DFT results

Task: estimate the HSE06 on r2SCAN geometries result for a Zn atom (bonded to 4 O at 1.96 to 2.06 Å) in low-density a-InGaZnO4 (ρ = 5.53 g/cm³) (defect-free, melt-quenched sample 4) (remark: such values missed their lab check; a learned potential made the glass).
Answer: zinc-67 quadrupolar coupling C_Q 29.7 MHz